First-principles data

Within r²SCAN+rVV10 with HSE06 band edges, Fm-3m MgO(100) on P212121 KAs(001) is found to have a barrier height for holes going from the film to the substrate of -3.25 eV and a barrier height for electrons going from the substrate to the film of 2.10 eV.

the zircon TbVO₄(110)/orthorhombic AlInN₂(100) [wurtzite (11-20)] interface was studied in r²SCAN+rVV10 with HSE06 band edges (remark: 4f levels left out), where its barrier height for holes going from the film to the substrate equals -2.77 eV and its barrier height for electrons going from the substrate to the film equals -0.83 eV.

Within r²SCAN+rVV10 with HSE06 band edges, the tetragonal Ba₄Sb₂O(101)/cubic BaTe(100) interface is found to have a barrier height for holes going from the film to the substrate of 1.19 eV and a barrier height for electrons going from the substrate to the film of 0.10 eV.

Within r²SCAN+rVV10, the cubic InP(110)/cubic GaSb(110) interface is found to have a barrier height for holes going from the film to the substrate of -1.00 eV.

the trigonal Ge₂As₂Te₅(0001)/rhombohedral NiCl₂(0001) interface was studied in r²SCAN+rVV10 with HSE06 band edges, where its barrier height for holes going from the film to the substrate equals 2.74 eV and its barrier height for electrons going from the substrate to the film equals -1.04 eV.

Within r²SCAN+rVV10 with HSE06 band edges, the tetragonal HgCdTe₂(001) [zincblende (100)]/hexagonal InGaO₃(101̄2) interface is found to have a barrier height for holes going from the film to the substrate of 3.06 eV and a barrier height for electrons going from the substrate to the film of 0.20 eV.

the PuBr3-type DyCl₃(010)/cubic PbS(111) interface was studied in r²SCAN+rVV10 with HSE06 band edges (remark: 4f levels left out), where its barrier height for holes going from the film to the substrate equals -4.26 eV.

the cubic SrF₂(110)/tetragonal PbTiO₃(100) interface was studied in r²SCAN+rVV10 with HSE06 band edges, where its barrier height for holes going from the film to the substrate equals -3.26 eV and its barrier height for electrons going from the substrate to the film equals 2.95 eV.

Within r²SCAN+rVV10 with HSE06 band edges, the cubic Sc₂O₃(110)/cubic BeS(110) interface is found to have a barrier height for holes going from the film to the substrate of -2.09 eV and a barrier height for electrons going from the substrate to the film of -0.48 eV.

P4/nmm LaSF(001) on I4/mmm SrO2(001) was studied in r²SCAN+rVV10 with HSE06 band edges, where its barrier height for holes going from the film to the substrate equals -0.71 eV and its barrier height for electrons going from the substrate to the film equals -3.06 eV.

Within r²SCAN+rVV10 with HSE06 band edges, the monoclinic As₂Se₃(010)/wolframite-type ZnWO₄(110) interface is found to have a barrier height for holes going from the film to the substrate of 2.86 eV and a barrier height for electrons going from the substrate to the film of 0.48 eV.

Within r²SCAN+rVV10 with HSE06 band edges, the trigonal HfS₂(0001)/rhombohedral KPrO₂(0001) interface (remark: 4f levels left out) is found to have a barrier height for holes going from the film to the substrate of -0.92 eV and a barrier height for electrons going from the substrate to the film of -4.10 eV.

Within r²SCAN+rVV10 with HSE06 band edges, the t-ZrO₂(100)/orthorhombic Cs₂P₃(100) interface is found to have a barrier height for holes going from the film to the substrate of -3.18 eV and a barrier height for electrons going from the substrate to the film of 1.12 eV.

Within r²SCAN+rVV10 with HSE06 band edges, F-43m AlP(110) on C2/c GdNbO4(010) (remark: 4f levels left out) is found to have a barrier height for holes going from the film to the substrate of 3.35 eV and a barrier height for electrons going from the substrate to the film of 0.43 eV.

the trigonal Si₃N₄(101̄0)/cubic CdTe(110) interface was studied in r²SCAN+rVV10 with HSE06 band edges, where its barrier height for holes going from the film to the substrate equals -1.50 eV and its barrier height for electrons going from the substrate to the film equals 3.35 eV.

the tetragonal Rb₂HgO₂(001)/t-HfO₂(001) interface was studied in r²SCAN+rVV10 with HSE06 band edges, where its barrier height for holes going from the film to the substrate equals 4.86 eV and its barrier height for electrons going from the substrate to the film equals 1.95 eV.

the cubic CaTe(100)/tetragonal SrO₂(001) interface was studied in r²SCAN+rVV10 with HSE06 band edges, where its barrier height for holes going from the film to the substrate equals 2.39 eV and its barrier height for electrons going from the substrate to the film equals -0.29 eV.

F-43m TiPtGe(110) on Pnma P2O5(100) was studied in r²SCAN+rVV10 with HSE06 band edges, where its barrier height for holes going from the film to the substrate equals 6.71 eV and its barrier height for electrons going from the substrate to the film equals 0.61 eV.

I-42d MgGeAs2(110) on Fd-3m Ge(110) was studied in r²SCAN+rVV10 with HSE06 band edges (remark: not checked against measurements), where its barrier height for holes going from the film to the substrate equals -0.89 eV and its barrier height for electrons going from the substrate to the film equals -0.05 eV.

the cubic perovskite RbCaF₃(100)/cubic AgSbF₆(100) interface was studied in r²SCAN+rVV10 with HSE06 band edges, where its barrier height for holes going from the film to the substrate equals -1.12 eV and its barrier height for electrons going from the substrate to the film equals 4.26 eV.

Fm-3m LiBr(110) on C2/c ZnSiO3(110) was studied in r²SCAN+rVV10 with HSE06 band edges, where its barrier height for holes going from the film to the substrate equals 1.32 eV and its barrier height for electrons going from the substrate to the film equals 1.90 eV.

the rhombohedral RbErS₂(101̄4)/cubic PbSe(110) interface was studied in r²SCAN+rVV10 with HSE06 band edges (remark: 4f levels left out), where its barrier height for holes going from the film to the substrate equals -1.23 eV.

Within r²SCAN+rVV10, the tetragonal CdGeAs₂(110)/tetragonal InGaP₂(112) [zincblende (110)] interface (remark: not checked against measurements) is found to have a barrier height for holes going from the film to the substrate of 0.37 eV and a barrier height for electrons going from the substrate to the film of -0.89 eV.

Within r²SCAN+rVV10 with HSE06 band edges, the trigonal CaZn₂As₂(0001)/tetragonal YPO₄(100) interface is found to have a barrier height for holes going from the film to the substrate of 4.65 eV and a barrier height for electrons going from the substrate to the film of -2.01 eV.

the tetragonal CuAlS₂(110)/cubic Si(110) interface, fit 2 was studied in r²SCAN+rVV10 (remark: not checked against measurements), where its barrier height for holes going from the film to the substrate equals -0.74 eV and its barrier height for electrons going from the substrate to the film equals 0.76 eV.

the InSe(0001) (P6̄m2)/orthorhombic SrCaSn(100) interface was studied in r²SCAN+rVV10 with HSE06 band edges, where its barrier height for holes going from the film to the substrate equals -1.29 eV and its barrier height for electrons going from the substrate to the film equals -0.81 eV.

Within r²SCAN+rVV10 with HSE06 band edges, the cubic AlAs(110)/tetragonal AlInAs₂(100) [zincblende (110)] interface, fit 2 (remark: not checked against measurements) is found to have a barrier height for holes going from the film to the substrate of -0.52 eV and a barrier height for electrons going from the substrate to the film of 0.07 eV.

Within r²SCAN+rVV10 with HSE06 band edges, the orthorhombic SiSe₂(010)/orthorhombic PdSe₂(001) interface is found to have a barrier height for holes going from the film to the substrate of -1.33 eV.

Within r²SCAN+rVV10 with HSE06 band edges, the hexagonal K₃As(0001)/orthorhombic Li₂PdO₂(011) interface is found to have a barrier height for holes going from the film to the substrate of 1.96 eV and a barrier height for electrons going from the substrate to the film of -0.56 eV.

the orthorhombic Sn₂S₃(101)/cubic Si(110) interface was studied in r²SCAN+rVV10 with HSE06 band edges, where its barrier height for holes going from the film to the substrate equals -0.48 eV and its barrier height for electrons going from the substrate to the film equals -0.38 eV.

Within r²SCAN+rVV10 with HSE06 band edges, the tetragonal Ga₂Te₅(101)/cubic AlP(110) interface is found to have a barrier height for holes going from the film to the substrate of 0.61 eV and a barrier height for electrons going from the substrate to the film of -0.16 eV.

the hexagonal GaN(0001)A/monoclinic Ag₂SiS₃(101̄) interface was studied in r²SCAN+rVV10 with HSE06 band edges, where its barrier height for holes going from the film to the substrate equals -0.57 eV and its barrier height for electrons going from the substrate to the film equals 0.12 eV.